{"formula": "trigonal Co2NiSn6", "sg": "P-3m1, no. 164", "xc": "LDA", "calculated bandgap energy [eV]": 0.00}
{"formula": "BiSb3SeTe5", "sg": "R3m", "case": "+3% uniaxial strain along [1-100]", "xc": "r2SCAN+D4", "remark": "doubtful: the gap is so narrow that the bands may be crossed or inverted", "calculated bandgap energy [eV]": 0.08}
{"formula": "thortveitite-type cadmium pyroarsenate", "sg": "C2/m, no. 12", "xc": "HSE06@PBE", "calculated bandgap energy [eV]": 3.39}
{"formula": "hexagonal close-packed ruthenium metal", "case": "external pressure of 2 GPa", "xc": "revTPSS", "calculated bandgap energy [eV]": 0.00, "lab value": "Ru (hexagonal, P63/mmc) at ambient pressure: band gap 0 eV (a metal, no gap)"}
{"formula": "tetragonal FePtNi6", "sg": "P4/mmm, no. 123", "case": "(001) in-plane biaxial strain of -1.5%", "xc": "WC", "calculated bandgap energy [eV]": 0.00}
{"formula": "In4P3As", "sg": "Amm2", "case": "+2% uniaxial strain along [001], other dimensions held", "xc": "PBEsol+D3", "remark": "doubtful: the gap is so narrow that the bands may be crossed or inverted", "calculated bandgap energy [eV]": 0.09}
{"formula": "rhombohedral Ti5W3C4", "sg": "R3m, no. 160", "case": "(0001) in-plane biaxial strain of +1%", "xc": "vdW-DF-cx", "calculated bandgap energy [eV]": 0.00}
{"formula": "cubic barium aluminum niobate", "sg": "Fm-3m, no. 225", "xc": "RPBE", "calculated bandgap energy [eV]": 2.88}